Task: estimate the LDA result for wurtzite GaN doped with 8.33% In on the cation sites ((0001) film at +3% biaxial strain, one quasi-random Ga44In4N48 cell, uniform polarization reversal through the layered hexagonal structure) (remark: not checked against measurements).
Answer: ferroelectric switching barrier 425.0 meV per formula unit, relative energy of the reversed state (initial state = 0, dopants not redistributed) 0.0 meV per formula unit and half the switched polarization along c 122.6 μC/cm2

Task: estimate the PBEsol result for polar orthorhombic (Pca21) HfO2 with Be on 3.12% of the cation sites and compensating vacancies on 1.56% of the O sites ((001) film at +2% biaxial strain, one quasi-random Hf31BeO63 cell, lowest unconstrained path found for polarization reversal in 32 formula units) (remark: not checked against measurements; the path passes a structure below both polar states).
Answer: ferroelectric switching barrier 18.2 meV per formula unit

Task: estimate the r2SCAN+rVV10 result for polar orthorhombic (Pca21) HfO2 with Y on 6.25% of the cation sites and compensating vacancies on 1.56% of the O sites ((001) film at +3% biaxial strain, one quasi-random Hf30Y2O63 cell, lowest unconstrained path found for polarization reversal in 32 formula units) (remark: not checked against measurements; the path passes a structure below both polar states; its saddle is one of uniform reversal).
Answer: ferroelectric switching barrier 18.5 meV per formula unit

Q: What does LDA give for wurtzite-structure Al0.67Sc0.33N containing 2.08 at.% calcium and 2.08 at.% titanium relative to total cations (stress-free, one quasi-random Al30Sc16TiCaN48 cell, uniform polarization reversal through the layered hexagonal structure) (remark: not checked against measurements)?
A: The ferroelectric switching barrier is 43.4 meV per formula unit, the relative energy of the reversed state (initial state = 0, dopants not redistributed) is 9.9 meV per formula unit and the half the switched polarization along c is 105.3 μC/cm2.

Task: estimate the r2SCAN+rVV10 result for polar orthorhombic (Pca21) ZrO2 with Er on 6.25% of the cation sites and compensating vacancies on 1.56% of the O sites ((111) film at +2% biaxial strain, one quasi-random Zr30Er2O63 cell, uniform polarization reversal with the polar and spacer layers swapping roles) (remark: not checked against measurements).
Answer: ferroelectric switching barrier 16.5 meV per formula unit, relative energy of the reversed state (initial state = 0, dopants not redistributed) 9.1 meV per formula unit, half the switched polarization along c 41.0 μC/cm2 and spontaneous polarization P_s perpendicular to the film plane 23.3 μC/cm2

Task: estimate the LDA result for polar orthorhombic (Pca21) ZrO2 with Sr on 3.12% of the cation sites and Nb on 6.25% of the cation sites (stress-free, one quasi-random Zr29Nb2SrO64 cell, uniform polarization reversal with the polar and spacer layers swapping roles) (remark: not checked against measurements).
Answer: ferroelectric switching barrier 32.6 meV per formula unit, relative energy of the reversed state (initial state = 0, dopants not redistributed) -0.2 meV per formula unit and half the switched polarization along c 56.6 μC/cm2

Task: estimate the PBEsol result for polar orthorhombic (Pca21) ZrO2 with Zn on 3.12% of the cation sites and compensating vacancies on 1.56% of the O sites ((001) film at -2% biaxial strain, one quasi-random Zr31ZnO63 cell, uniform polarization reversal with oxygen crossing the cation planes, through Pbcm) (remark: not checked against measurements).
Answer: ferroelectric switching barrier 110.3 meV per formula unit, relative energy of the reversed state (initial state = 0, dopants not redistributed) 0.0 meV per formula unit and half the switched polarization along c 63.9 μC/cm2

Task: estimate the r2SCAN result for polar orthorhombic (Pca21) Hf0.5Zr0.5O2 with Sc on 12.5% of the cation sites and Mo on 6.25% of the cation sites (stress-free, one quasi-random Hf13Zr13Sc4Mo2O64 cell, uniform polarization reversal through the tetragonal structure) (remark: not checked against measurements).
Answer: ferroelectric switching barrier 31.5 meV per formula unit, relative energy of the reversed state (initial state = 0, dopants not redistributed) 4.3 meV per formula unit and half the switched polarization along c 46.5 μC/cm2

Task: estimate the r2SCAN result for polar orthorhombic (Pca21) Hf0.5Zr0.5O2 with Er on 6.25% of the cation sites and compensating vacancies on 1.56% of the O sites ((001) film at +2% biaxial strain, one quasi-random Hf15Zr15Er2O63 cell, lowest unconstrained path found for polarization reversal in 32 formula units) (remark: not checked against measurements; the path passes a structure below both polar states; may be too low; its saddle is one of uniform reversal).
Answer: ferroelectric switching barrier 7.2 meV per formula unit

Q: What does r2SCAN+rVV10 give for Si/C co-substituted wurtzite AlN (2.08% of cation sites Si, 2.08% of anion sites C) (stress-free, one quasi-random Al47SiCN47 cell, uniform polarization reversal through the layered hexagonal structure) (remark: not checked against measurements)?
A: The ferroelectric switching barrier is 235.9 meV per formula unit, the relative energy of the reversed state (initial state = 0, dopants not redistributed) is 0.0 meV per formula unit and the half the switched polarization along c is 135.8 μC/cm2.

Task: estimate the r2SCAN result for wurtzite-structure GaN containing 16.7 at.% zinc and 16.7 at.% zirconium relative to total cations ((0001) film at 0% biaxial strain, one quasi-random Ga32Zn8Zr8N48 cell, uniform polarization reversal through the layered hexagonal structure) (remark: not checked against measurements).
Answer: ferroelectric switching barrier 360.3 meV per formula unit, relative energy of the reversed state (initial state = 0, dopants not redistributed) -3.8 meV per formula unit and half the switched polarization along c 121.0 μC/cm2

Q: What does PBEsol give for wurtzite-structure GaN containing 8.33 at.% calcium and 8.33 at.% silicon relative to total cations ((0001) film at 0% biaxial strain, one quasi-random Ga40Ca4Si4N48 cell, uniform polarization reversal through the layered hexagonal structure) (remark: not checked against measurements)?
A: The ferroelectric switching barrier is 515.6 meV per formula unit, the relative energy of the reversed state (initial state = 0, dopants not redistributed) is 0.7 meV per formula unit and the half the switched polarization along c is 132.1 μC/cm2.

Q: What does r2SCAN+rVV10 give for polar orthorhombic (Pca21) HfO2 with Ca on 6.25% of the cation sites and compensating vacancies on 3.12% of the O sites ((111) film at -2% biaxial strain, one quasi-random Hf30Ca2O62 cell, uniform polarization reversal with the polar and spacer layers swapping roles) (remark: not checked against measurements)?
A: The ferroelectric switching barrier is 70.1 meV per formula unit, the relative energy of the reversed state (initial state = 0, dopants not redistributed) is 52.0 meV per formula unit, the half the switched polarization along c is 50.2 μC/cm2 and the spontaneous polarization P_s perpendicular to the film plane is 29.8 μC/cm2.

Task: estimate the PBEsol result for wurtzite-structure GaN containing 8.33 at.% zinc and 8.33 at.% hafnium relative to total cations ((0001) film at 0% biaxial strain, one quasi-random Ga40Zn4Hf4N48 cell, lowest unconstrained path found for polarization reversal in 48 formula units) (remark: not checked against measurements).
Answer: ferroelectric switching barrier 97.1 meV per formula unit

Task: estimate the HSE06 on r2SCAN+rVV10 geometries result for polar orthorhombic (Pca21) ZrO2 with Tb on 6.25% of the cation sites and compensating vacancies on 1.56% of the O sites (stress-free, one quasi-random Zr30Tb2O63 cell, uniform polarization reversal with oxygen crossing the cation planes, through Pbcm) (remark: not checked against measurements).
Answer: ferroelectric switching barrier 176.9 meV per formula unit

Task: estimate the PBEsol result for polar orthorhombic (Pca21) Hf0.5Zr0.5O2 with Sr on 3.12% of the cation sites and W on 3.12% of the cation sites (stress-free, one quasi-random Hf15Zr15SrWO64 cell, uniform polarization reversal with the polar and spacer layers swapping roles) (remark: not checked against measurements).
Answer: ferroelectric switching barrier 46.7 meV per formula unit, relative energy of the reversed state (initial state = 0, dopants not redistributed) 0.5 meV per formula unit and half the switched polarization along c 53.0 μC/cm2